Simulation summary

r2SCAN+U+rVV10 gives (NH4)2TiF5 (Pnma) a gap slope with pressure of -7.5 meV/GPa, a calculated gap slope with log volume of 0.31 eV, a calculated least direct gap slope with log volume of 0.31 eV, a log moment slope with log volume of 0.02 and a hydrostatic bulk modulus of 40.9 GPa.
DFT-r2SCAN predicts that WRu7 (P-6m2) has a nearest neighbours (Ru–Ru) of 2.64 Å and a nearest neighbours (W–Ru) of 2.68 Å.
DFT-r2SCAN predicts that AgCrSnS3 (Cmcm) has a sizes of spin moments (with spin-orbit coupling, Cr) of 2.75 μB.
DFT-r2SCAN gives CaZn2Al (Cmcm) (remark: metallic, and in good metals electrons carry most of the heat) a bulk over shear modulus of 1.51, a longitudinal sound speed of 5.18 km/s, a transverse sound speed of 3.07 km/s, a mean sound speed of 3.40 km/s, a Debye temperature of 377 K and a minimum lattice thermal conductivity of 0.87 W/(m K).
DFT-r2SCAN predicts that Ni12Pt2Ge7 (P-6) has a volume of 12.2 Å³/atom.
DFT-r2SCAN gives Ba3Th2UN6 (C2/m) a sizes of spin moments (with spin-orbit coupling, U) of 0.76 μB.
DFT-r2SCAN predicts that Y4SnN3 (P63/mmc) has a reflectance (450 nm) of 31 %, a reflectance (550 nm) of 36 %, a reflectance (633 nm) of 42 % and a reflectance (650 nm) of 43 %.
r2SCAN+rVV10 predicts that K2CuVS4 (Fddd) has a mean Bader charge (K) of 0.84 e, a mean Bader charge (Cu) of 0.51 e, a mean Bader charge (V) of 1.56 e and a mean Bader charge (S) of -0.93 e.
r2SCAN+rVV10 gives Cs2LiScAs2 (Ibam) a hole mass (along a) of 0.53 m_e, a hole mass (along c) of 0.78 m_e and a hole mass (along b) of 26 m_e.
r2SCAN+rVV10 predicts that Ba3GeCl2 (Immm) has a resistivity times mean free path along worst axis of 241 ×10⁻¹⁶ Ω m².
DFT-r2SCAN gives LaCu2Si (R-3m) a shear modulus of 42.1 GPa, a Young's modulus of 110 GPa, a Poisson ratio of 0.31, a density of 6.59 g/cm³, a hydrostatic bulk modulus of 92.7 GPa and a universal anisotropy index of 0.79.
DFT-r2SCAN gives La6O5N (C2/m) a reflectance (450 nm) of 8 %, a reflectance (550 nm) of 68 %, a reflectance (633 nm) of 76 % and a reflectance (650 nm) of 78 %.
DFT-r2SCAN gives Sr2CaAu2 (P4/mbm) a plasma frequency of 2.95 eV, a rms Fermi velocity of 3.78 ×10⁵ m/s and a resistivity times mean free path of 23.1 ×10⁻¹⁶ Ω m².
DFT-r2SCAN predicts that Ti2PtAs2 (P63/mmc) has a states at Fermi level with spin-orbit coupling of 0.34 per eV per atom.
DFT-r2SCAN gives Sc2Cr4Ge3C3 (C2/c) a nearest neighbours (Cr–C) of 2.01 Å, a nearest neighbours (Sc–C) of 2.25 Å and a nearest neighbours (Cr–Ge) of 2.66 Å.
DFT-r2SCAN gives NaPu(HF2)2F2 (P21/c) a sizes of spin moments (with spin-orbit coupling, Pu) of 4.28 μB.